{"formula": "α-cristobalite SiO2(101) with 4.9 single silanols per nm²", "case": "band of the O-H stretch of weakly hydrogen-bonded OH bonded to Si (4 modes per cell), 1.6 nm² cell", "xc": "HSE06-D3(BJ)", "mean length of the stretching bonds [Å]": 0.964}